First-principles data

Within B3LYP-D4/C-PCM, the second transition state in the aqueous cleavage of the Si-O bond of Si(CH3)2(OH)-OH (a cluster model of a low-k organosilicate) by acid hydrolysis with H3O⁺ (3 further explicit waters, etchant at 1 mol/L, associative path; at this point: Si-O breaks and H transfer) is found to have a Si-O distance (bond to the leaving group) of 2.377 Å and a magnitude of the imaginary frequency of 105 cm-1. Within r²SCAN, Ni diffusion along the (11-24)[1-100] symmetric tilt grain boundary in hcp Ru (remark: this method missed its lab check) is found to have a migration barrier of the pair of substitutional Ni and a vacancy on Ru sites (along [1-100]) of 1.86 eV, a migration barrier of the pair of substitutional Ni and a vacancy on Ru sites (along [22-4-3]) of 1.62 eV, a migration barrier of the Ni interstitial or interstitialcy (along [1-100]) of 2.22 eV and a migration barrier of the Ni interstitial or interstitialcy (along [22-4-3]) of 1.90 eV. The band of the rock of CH3 bonded to Ga (mixed with the rock of CH3 bonded to Si; the highest in wavenumber of 3 such; one mode per cell) at the reacting site after the step Ga(CH3)3(g) → Ga(CH3)2* + CH3* (at two bonded surface atoms (bare Si and bare Si)) on otherwise H-terminated Si(110) (slab model with a cell area of 1.3 nm²) was studied in r2SCAN+rVV10 (remark: the product may have lower forms), where its share of the named motion in the band equals 53 %. Within HSE06 on r2SCAN geometries, an O atom (bonded to 4 In at 2.15 to 2.34 Å) in amorphous In-Zn oxide (In:Zn = 5:1) (defect-free, quenched sample 4) (remark: such values missed their lab check; a learned potential made the glass) is found to have a quadrupole coupling C_Q of ¹⁷O of 2.10 MHz. a V_Si-3H complex near the Si2N2O/Si(001) interface (3.5 Å from interface 1 on the Si side) was studied in HSE (remark: one site in one model; includes a wider rearrangement of the stack; an unsure charge correction; a broken-symmetry spin state; this method missed its lab check), where its transition level above valence band of Si (+1/0) equals 0.92 eV. Within ωB97X-D3(BJ), the transition state of the gas-phase protolysis MoOClI3 + HI → MoOI4 + HCl (singlet path) is found to have a magnitude of the imaginary frequency of 356 cm-1 and a total Hirshfeld charge on the first reactant's atoms of -0.11 e. Within HSE06 on r2SCAN geometries, an In atom (neighbours O at 2.09, 2.12, 2.20, 2.22 and 2.44 Å; nearest metal In at 3.17 Å; 4.61 Å from the defect) at an O vacancy holding one H (charge 0; as H on metal; the missing O was bonded to 2 Ga and 1 Zn; nearest metals Zn at 1.8 Å, Ga at 2.0 Å, Ga at 2.8 Å, Ga at 3.7 Å and Ga at 4.0 Å) in InGaZnO4 (amorphous, low density, 5.24 g/cm³) (remark: not checked against measurements; a learned potential made the glass; this method's Ga and In couplings were 30 to 70% too small in two measured radicals; the isotropic part lacks core polarization; this form is never the stable one in HSE06) is found to have an isotropic ¹¹⁵In hyperfine coupling of 29.8 MHz, a principal ¹¹⁵In hyperfine value (smallest in size) of 29.6 MHz, a principal ¹¹⁵In hyperfine value (middle in size) of 29.7 MHz and a principal ¹¹⁵In hyperfine value (largest in size) of 30.3 MHz. Within DD-PBE0 on HSE06 geometries, Al on Hf's site next to Si on Hf's site in HfO2 (Pca21) (charge 0, spin 1/2, about C1 symmetry, nucleus: O with 1 Si at 1.67 Å and 2 Hf at 2.22 to 2.33 Å, 2.67 Å from the atom with the most spin) (remark: a lower, rearranged state exists; the electron may be partly the host's own) is found to have an isotropic ¹⁷O hyperfine coupling a of -2.13 MHz, an axial ¹⁷O hyperfine coupling b (A∥ = a + 2b) of -3.43 MHz and a net spin on the atom (in its Voronoi cell) of 0.017 electrons. The etch step SF6(g) → 2 F (each on 1 Ru) + SF4 (near the surface, with no covalent bond to it) (SF6 breaking its S-F bond) on RuO2 (110) surface, no adsorbates (in-plane supercell area: 1.18 nm2) was studied in r2SCAN+rVV10 (remark: not checked against measurements; r2SCAN+rVV10's magnetism here may be an artefact), where its adsorption energy before reaction (negative if bound) equals -0.59 eV and its reaction energy (from the separated reactants to the product) equals -1.71 eV. Within LAK on r2SCAN geometries, an O atom (bonded to 2 In and 1 Ga; 3.08 Å from the defect) at an O vacancy holding two H (charge 0; as two H on metals; the missing O was bonded to 2 In and 2 Ga; nearest metals Ga at 2.2 Å, Ga at 2.2 Å, In at 2.3 Å, In at 2.8 Å and In at 3.4 Å) in amorphous oxide of In and Ga in the atomic ratio 1:1 (remark: such values missed their lab check; a learned potential made the glass) is found to have a quadrupole coupling C_Q of ¹⁷O of 5.45 MHz. Within PW6B95-D3(BJ)//ωB97X-D3(BJ), the gas-phase ligand exchange Ni(tmeda)Cl2 + Al(CH3)3 → Ni(tmeda)(CH3)Cl + Al(CH3)2Cl (tmeda: tetramethylethylenediamine) (remark: not checked against measurements; a ground state's spin is unsure) is found to have a reaction enthalpy at 298 K of 26.5 kJ/mol. Within ωB97X-D3(BJ), gaseous BMe2(dmae) (name: (2-dimethylaminoethoxy)dimethylborane) is found to have a largest C-B-N angle of 111 degrees, a smallest C-B-O angle of 113 degrees, a largest C-B-O angle of 115 degrees and a N-B-O angle of 96 degrees. B on In's site next to interstitial H in zinc-blende InP (F-43m) (charge -1, C3v symmetry, local vibrational mode: the highest of 7 found about its light atoms, mainly a stretch of B-H) was studied in r²SCAN (remark: the defect has a further local mode, which wasn't calculated), where its isotope shift of the harmonic wavenumber (D in place of the defect's H) equals -637.1 cm-1, its harmonic H/D wavenumber ratio (D in place of the defect's H) equals 1.361 and its isotope shift of the harmonic wavenumber (¹⁰B in place of ¹¹B at the defect's B) equals 9.3 cm-1. Within r2SCAN+rVV10, rock salt AlN with Zn on 4.17% of the cation sites and Ge on 4.17% of the cation sites (stress-free, one quasi-random Al44Zn2Ge2N48 cell) (remark: not checked against measurements) is found to have a lattice constant a of 4.053 Å. Interstitial H paired with Cu substituting for Mo in Mo (#229) (cell with 108 lattice sites, defect–defect distance 2.79 Å, 2 bridging host atoms, H 4-fold coordinated to Mo) was studied in PBEsol on rescaled r2SCAN geometries (remark: not checked against measurements), where its binding energy (positive if they attract) equals 0.141 eV. Within LAK on r2SCAN geometries, Cd-substituted GaP (F-43m, Ga-site dopant fraction 6.25%, dopant concentration 1.5×10²¹ cm⁻³) (non-SOC calculation, ordered array of neutral impurities, host at its undoped r2SCAN lattice constants) (remark: not checked against measurements) is found to have a shift on doping of the lowest level into which the valence band edge splits of -0.768 eV, a spectral weight of the lowest level into which the valence band edge splits of 9 %, a shift on doping of the second-lowest level into which the valence band edge splits of 0.208 eV and a spectral weight of the second-lowest level into which the valence band edge splits of 89 %.